First-principles data

| crystal | space group | case | functional | remark | surface formation energy [J m⁻²] |
|---|---|---|---|---|---|
| (301) Hf2O6Ti surface | C2/c | - | r2SCAN+U | - | 1.31 |
| BiCu2SbS4 | Pmn21 | (001) surface | r2SCAN+rVV10 | - | 0.42 |
| (11-2) monoclinic Ga2O3 surface | - | - | DFT-r2SCAN | - | 1.15 |
| Ba2ZnGe2OS6 | P-421m | (110) surface | DFT-r2SCAN | - | 0.51 |
| (1-10) CuLu3O6 surface | P-1 | - | r2SCAN+U+rVV10 | - | 1.23 |
| (301) FePd2Sc surface | I4/mmm | - | DFT-r2SCAN | - | 1.54 |
| (310) GaS4Sc5 surface | I4/m | - | DFT-r2SCAN | - | 0.73 |
| (001) Bi2MgO4 surface | P2_1/c | - | r2SCAN+rVV10 | - | 1.08 |
| (0001) CNb2Se2 surface | P3m1 | - | r2SCAN+rVV10 | - | 0.21 |
| (110) Mg3Sb4Sr3 surface | I-43d | same orientation, cut at a different position | DFT-r2SCAN | perhaps lowered by a distortion | 0.47 |
| (110) NbTe8Zr surface | P4/mcc | - | r2SCAN+rVV10 | - | 0.36 |
| (11-21) GaSi5V3 surface | P3_121 | - | DFT-r2SCAN | - | 2.16 |
| (0001) Hg2Mg6O7Ti4 surface | P-3m1 | - | DFT-r2SCAN | - | 0.68 |
| (010) B3TiV surface | Cmcm | - | DFT-r2SCAN | - | 3.98 |
| (021) Ga5Os2Si surface | Cmm2 | - | DFT-r2SCAN | - | 1.27 |
| AgBi3 | Imm2 | (021) surface | r2SCAN+rVV10 | - | 0.48 |
| (21-31) CaNi2Rh3 surface | P6/mmm | spin polarization neglected | DFT-r2SCAN | - | 1.95 |
| (11-23) ordered Cd0.8Zn0.2S surface | R3m | - | DFT-r2SCAN | - | 0.55 |
| (0001) CPa2 surface | P-3m1 | - | DFT-r2SCAN | - | 0.91 |
| Ge12Si12O47Se | P1 | (011) surface | DFT-r2SCAN | - | 0.97 |
| (01-1) Cu3Gd11O24SrTh surface | P1 | - | DFT-r2SCAN | - | 0.90 |
| (010) AgCd2S2Se2Tl surface | Fmm2 | - | DFT-r2SCAN | - | 0.35 |
| (10-12) Al2Se3 surface | P6_1 | - | DFT-r2SCAN | perhaps lowered by a distortion | 0.42 |
| In5SbAs2P2 | C2 | (22-3) surface | r2SCAN+rVV10 | - | 0.71 |